Simulation summary

Ca3Au2Ga7 [C2/m], Y substituting for Ca (16-fold site), 1 in 9 / PBEsol / substitution energy -0.49 eV
rhombohedral Pd$_3$PtSr$_2$ [#166], Ga substitutional on Pt (GaPt), site fraction 1/4 / r2SCAN / substitution energy 0.17 eV